First-principles data

Mg₅Na [P6/mmm, #191] (at the lattice parameters of SrMg₅) was studied in SevenNet-l3i5 (machine-learned potential), where its Hill-averaged shear modulus G_H equals 12.12 GPa, its VRH Young's modulus equals 30.86 GPa, its single-crystal elastic constant C11 equals 35.88 GPa, its single-crystal elastic constant C12 equals 15.55 GPa, its single-crystal elastic constant C13 equals 14.08 GPa and its single-crystal elastic constant C33 equals 45.98 GPa.